Computed values

Crystal  Space group  Method  Formation energy [eV/atom]
tantalum gallium carbide (Ta3GaC)  Cmcm  DFT (PBEsol)  -0.54
BeZn3Cd2S4Se2  P1  r2SCAN meta-GGA  -0.92
francium zinc telluride (Fr2ZnTe2)  Ibam  r2SCAN+SOC  -1.03
hafnium niobium molybdenum nitride (HfNb3Mo2N6)  P3m1  DFT-LDA  -1.25
Nb3CoAl3Ge2  P-62m  r2SCAN meta-GGA  -0.40
K3HF2  Immm  DFT (PBEsol)  -1.89
Zr2N  I41/amd  LAK  -1.31
YScBi2O8  P2  HSE06 hybrid DFT  -1.98
potassium aluminum thallium telluride (K2AlTlTe4)  I-42m  DFT (PBEsol)  -0.63
MgPd3Ni2  P-3m1  DFT (PBEsol)  -0.18
BeHg2Se2Te  Imm2  PET-OMat-S (machine-learned potential)  -0.30
tungsten molybdenum carbide (W2Mo3C5)  P-6m2  DFT-LDA  -0.23